Computed values

ZrPd2Pt (space group Cmcm) / r2SCAN / EFG Vzz (Zr): -3.99 ×10²¹ V/m² / (Vxx − Vyy)/Vzz at the Zr site: 0.19 / magnitude of the Zr quadrupole coupling constant: 17.0 MHz / highest pure quadrupole resonance frequency of zirconium: 5.06 MHz / EFG Vzz (Pd): 7.69 ×10²¹ V/m² / (Vxx − Vyy)/Vzz at the Pd site: 0.19
NbCoGa5 (space group P4/mmm) / r2SCAN / EFG Vzz (Nb): -4.82 ×10²¹ V/m² / (Vxx − Vyy)/Vzz at the Nb site: 0.00 / magnitude of the Nb quadrupole coupling constant: 37.3 MHz / highest pure quadrupole resonance frequency of niobium: 6.22 MHz / EFG Vzz (Co): 1.26 ×10²¹ V/m² / (Vxx − Vyy)/Vzz at the Co site: 0.00
Ba2CuAsP (space group Pmmn) / r²SCAN+rVV10 / EFG Vzz (Ba): 4.78 ×10²¹ V/m² / (Vxx − Vyy)/Vzz at the Ba site: 0.53 / magnitude of the Ba quadrupole coupling constant: 27.3 MHz / highest pure quadrupole resonance frequency of barium: 14.3 MHz / EFG Vzz (Cu): 6.38 ×10²¹ V/m² / (Vxx − Vyy)/Vzz at the Cu site: 0.05
Ba6Rh2PdAg (space group R3) / r2SCAN / EFG Vzz (Pd): -3.38 ×10²¹ V/m² / (Vxx − Vyy)/Vzz at the Pd site: 0.00 / magnitude of the Pd quadrupole coupling constant: 54.0 MHz / highest pure quadrupole resonance frequency of palladium: 16.2 MHz / EFG Vzz (Ag): -4.75 ×10²¹ V/m² / (Vxx − Vyy)/Vzz at the Ag site: 0.00
CaY2AgAu2Al3 (space group Amm2) / r2SCAN / EFG Vzz (Ca): 1.21 ×10²¹ V/m² / (Vxx − Vyy)/Vzz at the Ca site: 0.92 / magnitude of the Ca quadrupole coupling constant: 1.19 MHz / highest pure quadrupole resonance frequency of calcium: 0.232 MHz / EFG Vzz (Y): 2.59 ×10²¹ V/m² / (Vxx − Vyy)/Vzz at the Y site: 0.16
MnAg3Zn12 (space group P4/mmm) / r2SCAN / EFG Vzz (Mn): 0.85 ×10²¹ V/m² / (Vxx − Vyy)/Vzz at the Mn site: 0.00 / magnitude of the Mn quadrupole coupling constant: 6.77 MHz / highest pure quadrupole resonance frequency of manganese: 2.03 MHz
K2Fe(PO4)2 (space group P-3) / r²SCAN+U / EFG Vzz (P): 1.27 ×10²¹ V/m² / (Vxx − Vyy)/Vzz at the P site: 0.88
LiCuF2 (space group R-3m) / r2SCAN / EFG Vzz (Li): -0.014 ×10²¹ V/m² / (Vxx − Vyy)/Vzz at the Li site: 0.00 / magnitude of the Li quadrupole coupling constant: 0.014 MHz / highest pure quadrupole resonance frequency of lithium: 0.007 MHz / EFG Vzz (Cu): -4.83 ×10²¹ V/m² / (Vxx − Vyy)/Vzz at the Cu site: 0.00
Li3SbSe3 (space group R3c) / r2SCAN / EFG Vzz (Li): -0.065 ×10²¹ V/m² / (Vxx − Vyy)/Vzz at the Li site: 0.91 / magnitude of the Li quadrupole coupling constant: 0.063 MHz / highest pure quadrupole resonance frequency of lithium: 0.036 MHz / EFG Vzz (Sb): -22.9 ×10²¹ V/m² / (Vxx − Vyy)/Vzz at the Sb site: 0.00
Zr4Ni3Rh (space group Pmm2) / r2SCAN / EFG Vzz (Rh): -8.64 ×10²¹ V/m² / (Vxx − Vyy)/Vzz at the Rh site: 0.97
Sr3PdSn3 (space group C2/m) / r2SCAN / EFG Vzz (Pd): 5.88 ×10²¹ V/m² / (Vxx − Vyy)/Vzz at the Pd site: 0.20 / magnitude of the Pd quadrupole coupling constant: 93.8 MHz / highest pure quadrupole resonance frequency of palladium: 27.9 MHz
Ta4Nb3Cr (space group P4/mmm) / r2SCAN / EFG Vzz (Cr): -1.45 ×10²¹ V/m² / (Vxx − Vyy)/Vzz at the Cr site: 0.00 / magnitude of the Cr quadrupole coupling constant: 5.27 MHz / highest pure quadrupole resonance frequency of chromium: 2.63 MHz
Na(H2S)(SeH) (space group C2/m) / r²SCAN+rVV10 / EFG Vzz (S): -16.3 ×10²¹ V/m² / (Vxx − Vyy)/Vzz at the S site: 0.68 / magnitude of the S quadrupole coupling constant: 27.3 MHz / highest pure quadrupole resonance frequency of sulfur: 14.7 MHz
NiVSe4 (space group Cm) / r²SCAN+rVV10 / EFG Vzz (Ni): -1.57 ×10²¹ V/m² / (Vxx − Vyy)/Vzz at the Ni site: 0.55 / magnitude of the Ni quadrupole coupling constant: 6.17 MHz / highest pure quadrupole resonance frequency of nickel: 3.24 MHz / EFG Vzz (V): 3.30 ×10²¹ V/m² / (Vxx − Vyy)/Vzz at the V site: 0.48
Ba2In5Sn3 (space group Ibam) / r2SCAN / EFG Vzz (Ba): 1.08 ×10²¹ V/m² / (Vxx − Vyy)/Vzz at the Ba site: 0.33 / magnitude of the Ba quadrupole coupling constant: 6.18 MHz / highest pure quadrupole resonance frequency of barium: 3.14 MHz
InCr5S8 (space group P1) / r2SCAN / EFG Vzz (In): 4.56 ×10²¹ V/m² / (Vxx − Vyy)/Vzz at the In site: 0.55 / magnitude of the In quadrupole coupling constant: 85.1 MHz / highest pure quadrupole resonance frequency of indium: 13.8 MHz